DFT results

With r2SCAN, we obtain for substitutional Cl at the O site in a-InGaZnO with In:Ga:Zn = 2:2:1 (charge +1, as a chloride ion, with Cl bonded to Zn at 2.45 Å, In at 2.59 Å, In at 2.90 Å) (remark: a learned potential made the glass) a highest harmonic wavenumber of the defect's atoms, with the host held of 239 cm-1 and a Bader charge of that Cl of -0.68 e.
With r2SCAN, we obtain for interstitial O in amorphous In-Ga oxide (In:Ga = 1:1) (charge -2, as an oxide ion, with O bonded to Ga at 1.98 Å, Ga at 2.00 Å, In at 2.08 Å) (remark: a learned potential made the glass) a highest harmonic wavenumber of the defect's atoms, with the host held of 561 cm-1 and a Bader charge of that O of -1.30 e.
With r2SCAN, we obtain for N on O's site in amorphous In2O3 (charge -1, as a nitride ion, with N bonded to In at 2.05 Å, In at 2.11 Å, In at 2.13 Å) (remark: a learned potential made the glass; in a larger cell the conduction band may take its electrons) a highest harmonic wavenumber of the defect's atoms, with the host held of 611 cm-1 and a Bader charge of that N of -1.44 e.
Calculations on chlorine incorporated in place of oxygen in an amorphous Ga-Zn-O network (Ga-to-Zn ratio of 1 to 5) (charge -1, as a chloride ion, with two electrons trapped near it, with Cl bonded to Zn at 2.35 Å, Zn at 2.47 Å) with r2SCAN (remark: a learned potential made the glass; the ion has left its site, so it's more like an interstitial near a neutral vacancy) yield a highest harmonic wavenumber of the defect's atoms, with the host held of 260 cm-1 and a Bader charge of that Cl of -0.69 e.
Calculations on fluorine substituting for oxygen in amorphous InGaZnO4 with a low density of 5.24 g/cm³ (charge state +1, F⁻ ion bound to Ga (1.89 Å), In (2.36 Å) and In (2.51 Å)) with r2SCAN (remark: a learned potential made the glass) yield a highest harmonic wavenumber of the defect's atoms, with the host held of 430 cm-1 and a Bader charge of that F of -0.80 e.
With r2SCAN, we obtain for N on O's site in amorphous In-Ga oxide (In:Ga = 1:5) (charge -1, as a nitride ion, with N bonded to Ga at 1.90 Å, Ga at 1.97 Å, Ga at 1.99 Å, In at 2.19 Å) (remark: a learned potential made the glass) a highest harmonic wavenumber of the defect's atoms, with the host held of 708 cm-1 and a Bader charge of that N of -1.60 e.
Calculations on F interstitial in amorphous Ga-Zn-O (Ga:Zn = 1:1) (fluorine incorporated as fluoride, binding three zinc atoms at 1.95, 1.97 and 2.43 Å, defect charge -1) with r2SCAN (remark: a learned potential made the glass) yield a highest harmonic wavenumber of the defect's atoms, with the host held of 466 cm-1 and a Bader charge of that F of -0.79 e.
With r2SCAN, we obtain for nitrogen incorporated in place of oxygen in an amorphous Ga-Zn-O network (Ga-to-Zn ratio of 1 to 2) (charge -1, as a nitride ion, with N bonded to Zn at 1.86 Å, Ga at 1.91 Å, Zn at 2.02 Å, Zn at 2.08 Å) (remark: a learned potential made the glass) a highest harmonic wavenumber of the defect's atoms, with the host held of 699 cm-1 and a Bader charge of that N of -1.53 e.
With r2SCAN, we obtain for F interstitial in amorphous Ga-Zn-O (Ga:Zn = 2:1) (total charge -1, fluoride configuration, F bonded 1.84 Å from one Ga and 2.22 Å from another) (remark: a learned potential made the glass) a highest harmonic wavenumber of the defect's atoms, with the host held of 500 cm-1 and a Bader charge of that F of -0.80 e.
With r2SCAN, we obtain for substitutional N at the O site in a-InGaZnO with In:Ga:Zn = 2:1:2 (charge -1, as a nitride ion, with N bonded to Ga at 1.93 Å, Zn at 1.95 Å, In at 2.15 Å, In at 2.17 Å) (remark: a learned potential made the glass) a highest harmonic wavenumber of the defect's atoms, with the host held of 675 cm-1 and a Bader charge of that N of -1.58 e.
With r2SCAN, we obtain for Cl on O's site in amorphous In-Ga-Zn oxide (In:Ga:Zn = 1:3:6) (charge -1, as a chloride ion, with two electrons trapped near it, with Cl bonded to Zn at 2.30 Å, Zn at 2.38 Å) (remark: a learned potential made the glass) a highest harmonic wavenumber of the defect's atoms, with the host held of 277 cm-1 and a Bader charge of that Cl of -0.66 e.
Calculations on substitutional Cl at the O site in a-InGaZnO with In:Ga:Zn = 4:2:3 (charge -1, as a chloride ion, with two electrons trapped near it, with Cl bonded to In at 2.71 Å, In at 2.75 Å, In at 2.84 Å, In at 2.86 Å, In at 2.91 Å) with r2SCAN (remark: a learned potential made the glass; in a larger cell the conduction band may take its electrons) yield a highest harmonic wavenumber of the defect's atoms, with the host held of 223 cm-1 and a Bader charge of that Cl of -0.71 e.
Calculations on nitrogen incorporated in place of oxygen in an amorphous In-Ga-O network (In-to-Ga ratio of 2 to 1) (charge -1, as a nitride ion, with N bonded to In at 2.10 Å, In at 2.13 Å, In at 2.14 Å, In at 2.16 Å) with r2SCAN (remark: a learned potential made the glass) yield a highest harmonic wavenumber of the defect's atoms, with the host held of 665 cm-1 and a Bader charge of that N of -1.53 e.
Calculations on one added water molecule (whole or as two hydroxyls) in amorphous In-Zn oxide (In:Zn = 5:1) (charge 0, as two hydroxyls, with O bonded to In at 2.12 Å, In at 2.12 Å, In at 2.19 Å, and O bonded to Zn at 2.13 Å, Zn at 2.15 Å, In at 2.16 Å) with r2SCAN (remark: a learned potential made the glass) yield a highest harmonic wavenumber of the defect's atoms, with the host held of 3453 cm-1 and a mean Bader charge of that O of -1.29 e.
Calculations on nitrogen incorporated in place of oxygen in an amorphous In-Ga-O network (In-to-Ga ratio of 3 to 1) (charge -1, as a nitride ion, with N bonded to In at 2.10 Å, In at 2.12 Å, In at 2.12 Å, In at 2.16 Å) with r2SCAN (remark: a learned potential made the glass) yield a highest harmonic wavenumber of the defect's atoms, with the host held of 662 cm-1 and a Bader charge of that N of -1.54 e.
Calculations on fluorine incorporated in place of oxygen in an amorphous In-Ga-O network (In-to-Ga ratio of 1 to 2) (charge -1, as a fluoride ion, with two electrons trapped near it, with F bonded to Ga at 1.97 Å, In at 2.17 Å) with r2SCAN (remark: a learned potential made the glass) yield a highest harmonic wavenumber of the defect's atoms, with the host held of 414 cm-1 and a Bader charge of that F of -0.80 e.
With r2SCAN, we obtain for substitutional F at the O site in a-InGaZnO with In:Ga:Zn = 3:1:1 (charge state +1, F⁻ ion bound to Zn (2.05 Å), In (2.39 Å) and In (2.50 Å)) (remark: a learned potential made the glass) a highest harmonic wavenumber of the defect's atoms, with the host held of 339 cm-1 and a Bader charge of that F of -0.81 e.
With r2SCAN, we obtain for O interstitial in amorphous In-Zn-O (In:Zn = 1:1) (charge -2, as an oxide ion, with O bonded to Zn at 1.99 Å, In at 2.14 Å, In at 2.33 Å, In at 2.40 Å) (remark: a learned potential made the glass) a highest harmonic wavenumber of the defect's atoms, with the host held of 460 cm-1 and a Bader charge of that O of -1.30 e.
Calculations on interstitial Cl in a non-crystalline In-Ga-Zn mixed oxide (In:Ga:Zn = 1:4:1 by moles of metal) (charge -1, as a chloride ion, with Cl bonded to Zn at 2.33 Å, In at 2.71 Å) with r2SCAN (remark: a learned potential made the glass) yield a highest harmonic wavenumber of the defect's atoms, with the host held of 267 cm-1 and a Bader charge of that Cl of -0.67 e.
Calculations on F on O's site in amorphous Ga2O3 (charge +1, as a fluoride ion, with F bonded to Ga at 1.88 Å, Ga at 1.96 Å) with r2SCAN (remark: a learned potential made the glass) yield a highest harmonic wavenumber of the defect's atoms, with the host held of 495 cm-1 and a Bader charge of that F of -0.78 e.
With r2SCAN, we obtain for substitutional F at the O site in a-InGaZnO with In:Ga:Zn = 1:1:2 (charge state +1, F⁻ ion bound to Ga (1.90 Å), Zn (2.21 Å) and Zn (2.31 Å)) (remark: a learned potential made the glass) a highest harmonic wavenumber of the defect's atoms, with the host held of 391 cm-1 and a Bader charge of that F of -0.79 e.
With r2SCAN, we obtain for substitutional F at the O site in a-InGaZnO with In:Ga:Zn = 5:1:3 (charge state +1, F⁻ ion bound to In (2.13 Å), Zn (2.16 Å) and Zn (2.36 Å)) (remark: a learned potential made the glass) a highest harmonic wavenumber of the defect's atoms, with the host held of 369 cm-1 and a Bader charge of that F of -0.79 e.
Calculations on Cl interstitial in amorphous Ga-Zn-O (Ga:Zn = 5:1) (charge -1, as a chloride ion, with Cl bonded to Ga at 2.42 Å, Zn at 2.52 Å) with r2SCAN (remark: a learned potential made the glass) yield a highest harmonic wavenumber of the defect's atoms, with the host held of 279 cm-1 and a Bader charge of that Cl of -0.68 e.
With r2SCAN, we obtain for a single H2O inserted into amorphous In-Ga-Zn oxide (2:1:1 cation ratio) as an intact molecule or an OH pair (charge 0, as two hydroxyls, with O bonded to Zn at 1.97 Å, Zn at 2.04 Å, Ga at 2.08 Å, and O bonded to Zn at 2.01 Å, In at 2.23 Å, In at 2.35 Å) (remark: a learned potential made the glass) a highest harmonic wavenumber of the defect's atoms, with the host held of 3561 cm-1 and a mean Bader charge of that O of -1.28 e.